Simulation summary

Formula, System, Functional, Remark, Share of the mode's kinetic energy (on the defect's H), Angle of the motion from the c axis (for the defect's H) [degrees]
2H-tungsten(IV) sulfide, "S vacancy neighboring interstitial H, 2H polytype, at the measured lattice, charge -1, C3v symmetry, local vibrational mode: the highest of 2", r2SCAN, the ground state's spin is unsure, 0.99, 1